DFT results

| Compound | Method | Decadic logarithm of the forward rate coefficient in s⁻¹ at 200 °C | Decadic logarithm of the forward rate coefficient in s⁻¹ at 300 °C | Decadic logarithm of the forward rate coefficient in s⁻¹ at 400 °C | log10 of the reverse rate coefficient in s⁻¹ per surface site at 300 °C, for unit coverages of the reacting species | Common logarithm of the reaction probability per molecule striking the surface from the gas at 300 °C |
|---|---|---|---|---|---|---|
| the reaction AlH2(CH2CHCH2)* → AlH(CH2CHCH2)* + H* on Al/Rh-terminated RhAl(110) | harmonic transition-state theory on RPBE//rev-vdW-DF2 | 12.8 | 12.8 | 12.8 | 12.0 | 0.0 |